First-principles data

[DFT-HSE06] W6Co3NiAl6 (P-6): theoretical band gap = 0.00 eV
[PET-OMat-S (machine-learned potential)] ordered EuMg2Si0.5Ge1.5 (Amm2): transverse speed of sound in a polycrystal = 2.466 km/s, elastic Debye temperature = 288.7 K
[DFT-PBEsol] Fe6Ge2P(10-10) slab (P-62m), 21.8-Å-thick slab: density of states within about 0.2 eV of the Fermi level = 0.802 states/eV per atom, spin polarisation near the Fermi level = -68.20 %, largest spin moment on one atom = 2.471 μB
[SCAN+rVV10] Ga4NP2As (Pm), neutral Ga-on-P antisite (site 2 of 2), 32-atom cell: theoretical gap between filled and empty levels = 0.000 eV
[DFT-r2SCAN] SrBiAs (Cmcm), (001) surface, 4.3 Å film: surface energy = 0.45 J/m²
[DFT-r2SCAN] Mg4SeTe3 (R3m), (11-20) surface, 4.5 Å film: ionization potential = 6.32 eV
[vdW-DF-cx] Sc3RuAl3Sn2(10-10) slab (P-62m), 6.0-Å-thick slab: density of states within about 0.2 eV of the Fermi level = 0.790 states/eV per atom
[DFT-HSE06] potassium hexafluorozirconate (C2/c), neutral K self-interstitial (K_i), cell size N_atoms = 54: largest shift of a host atom = 0.908 Å